- Hf<sub>3</sub>NbAl<sub>8</sub> [#160], neutral Nb-on-Al antisite defect (site 2 of 4), 48-atom supercell: PBEsol DOS within ~0.4 eV of E<sub>F</sub> 0.432 states/eV per atom